r2SCAN meta-GGA run on Sc2AgZn (P4/mmm), (001) facet finished: surface energy = 1.44 J/m2
r2SCAN meta-GGA run on ZrPb2 (P6222), (11-20) surface (remark: perhaps lowered by a distortion) finished: surface energy = 0.87 J/m2